| formula | space group | method | remark | magnetic moment [μB per atom] |
|---|---|---|---|---|
| AgPSe | Pnma, no. 62 | r2SCAN+rVV10 | - | 0.00 |
| Na2Au3Ge | R-3m | r2SCAN | - | 0.00 |
| La2ZnO4 | P42/ncm | HSE06 | - | 0.00 |
| Ca₈PdAu₄ | R-3m, no. 166 | r2SCAN | the magnetic order is undecided | 0.05 |
| Pb3TiO5 | Pmm2 | r2SCAN+rVV10 | - | 0.00 |
| Ca₃ScPd₄ | Pmmm, no. 47 | r2SCAN | - | 0.00 |
| CuGa₅Te₈ | P-42m, no. 111 | r2SCAN+rVV10 | - | 0.00 |
| Na₄Fe(P₃O₉)₂·2H₂O | P-1, no. 2 | r2SCAN+U | the magnetic order is undecided | 0.11 |